MoNiRuW (Pmm2), Fe replacing Mo, 1 in 8; r²SCAN+rVV10; density of states within about 0.4 eV of the Fermi level 0.915 states/eV per atom
Al2NiSr (R-3m), Pb replacing Al, 1 in 16; HSE06 hybrid DFT; density of states within about 0.4 eV of the Fermi level 0.479 states/eV per atom
Al4Ca2InPt3 (P-4m2), Y replacing Ca, 12.5% Y; HSE06 hybrid DFT; density of states within about 0.4 eV of the Fermi level 0.394 states/eV per atom
InPd4Pt4 (I4/mmm); LAK; density of states within about 0.4 eV of the Fermi level 0.921 states/eV per atom
Sc5Si3 (P6_3/mcm); HSE06 hybrid DFT; density of states within about 0.4 eV of the Fermi level 0.432 states/eV per atom
Ti2TaW2N5 (P3m1), P substituting for N (next to 3 Ta and 3 Ti), 1 in 20; DFT (PBEsol); density of states within about 0.4 eV of the Fermi level 0.418 states/eV per atom
Ge13Sn (P1); DFT (PBEsol); density of states within about 0.4 eV of the Fermi level 0.053 states/eV per atom
RuSn2 (I4/mcm); r2SCAN meta-GGA; density of states within about 0.4 eV of the Fermi level 0.615 states/eV per atom
Pt14RhW (P4/mmm), neutral Pt vacancy (site 2 of 5), 32-atom cell; DFT (PBEsol); density of states within about 0.4 eV of the Fermi level 1.204 states/eV per atom
Ca2PdIn (P4/mmm), Hg substituting for In, 1 in 8; r2SCAN meta-GGA; density of states within about 0.4 eV of the Fermi level 0.481 states/eV per atom
ordered Ge3.5Si1.5C2 (Cm), neutral antisite Ge on the Si sublattice (next to 3 Ge and 1 Si), 42-atom cell; r²SCAN+D3(BJ); density of states within about 0.4 eV of the Fermi level 0.143 states/eV per atom
InPd2Pt (P4/mmm); r2SCAN meta-GGA; density of states within about 0.4 eV of the Fermi level 0.735 states/eV per atom
C7Ta4Zr3 (P-1), neutral Zr vacancy (site 2 of 2), 42-atom cell; DFT (PBEsol); density of states within about 0.4 eV of the Fermi level 0.287 states/eV per atom
Ba2Au4Ga3Sb (P-4m2), Sn substituting for Sb, 1 in 4; HSE06 hybrid DFT; density of states within about 0.4 eV of the Fermi level 0.397 states/eV per atom
Bi2PdY6 (P31m), neutral Y vacancy (11-fold site), 27-atom cell; r²SCAN+rVV10+SOC; density of states within about 0.4 eV of the Fermi level 1.073 states/eV per atom
Fe3MnSi4 (R3), Ge replacing Si (next to 6 Fe, 1 Mn and 6 Si), 1 in 16; WC; density of states within about 0.4 eV of the Fermi level 0.862 states/eV per atom; spin polarisation near the Fermi level -8.91 %; net spin moment of the cell 3.538 μB; largest spin moment on one atom 0.528 μB